Simulation summary

When cadmium indium sulfide (CdIn<sub>2</sub>S<sub>4</sub>) (space group Fd-3m) is calculated with DFT-HSE06, the calculated band gap is 2.29 eV. As measured, it has a band gap of 2.3 eV (spinel).